ωB97X-D3(BJ) run on gaseous AlMe2(CH2tBu), name: dimethyl(neopentyl)aluminium finished: minimum Al–C distance between central atom and ligand = 1.958 Å, maximum centre-to-ligand Al–C distance = 1.963 Å, min ∠C-Al-C = 117 °, maximum C-Al-C angle = 126 °
PBE0-D3(BJ) run on gaseous Al(C2H5)2(CH3) finished: minimum centre–ligand Al–C bond length = 1.959 Å, longest Al–C distance, centre to ligand = 1.965 Å, IAO charge on the central Al = 1.15 e, central-atom Al net charge from Bader charge analysis = 2.28 e
ωB97X-D3(BJ) run on gaseous AlMe3(NHMe2)⁺, doublet, cation of: (dimethylamine)trimethylaluminium finished: minimum Al–C distance between central atom and ligand = 1.937 Å, maximum centre-to-ligand Al–C distance = 2.351 Å, d(Al–N) = 1.989 Å, min ∠C-Al-C = 98 °, maximum C-Al-C angle = 134 °, smallest C–Al–N bond angle = 101 °
ωB97X-D3(BJ) run on gaseous AlMe2Et⁻, doublet, anion of: ethyldimethylaluminium (remark: the ion is at best metastable) finished: minimum Al–C distance between central atom and ligand = 2.016 Å, maximum centre-to-ligand Al–C distance = 2.021 Å, angle between two Al–C bonds = 110 °
ωB97X-D3(BJ) run on gaseous AlMe(nPr), name: methyl(propyl)aluminium finished: minimum Al–C distance between central atom and ligand = 1.971 Å, maximum centre-to-ligand Al–C distance = 1.979 Å, angle between two Al–C bonds = 116 °
PBE0-D3(BJ) run on gaseous AlCpCl2 finished: minimum centre–ligand Al–C bond length = 2.203 Å, longest Al–C distance, centre to ligand = 2.225 Å, bond length between the central Al atom and the ligand Cl atom = 2.119 Å, IAO charge on the central Al = 1.11 e, central-atom Al net charge from Bader charge analysis = 2.42 e
ωB97X-D3(BJ) run on gaseous AlMe(iPr)⁺, singlet, cation of: isopropyl(methyl)aluminium finished: minimum Al–C distance between central atom and ligand = 1.907 Å, maximum centre-to-ligand Al–C distance = 1.930 Å, angle between two Al–C bonds = 179 °
ωB97X-D3(BJ) run on gaseous AlMe3(SMe2)⁻, doublet, in loosely held pieces, anion of: (dimethyl sulfide)trimethylaluminium finished: minimum internuclear distance r_min(Al–C) = 2.003 Å, d(Al–S) = 2.311 Å
ωB97X-D3(BJ) run on gaseous AlMe3(PH3)⁺, doublet, cation of: trimethyl(phosphine)aluminium finished: minimum Al–C distance between central atom and ligand = 1.931 Å, maximum centre-to-ligand Al–C distance = 2.340 Å, d(Al–P) = 2.491 Å, min ∠C-Al-C = 100 °, maximum C-Al-C angle = 138 °, smallest C–Al–P bond angle = 97 °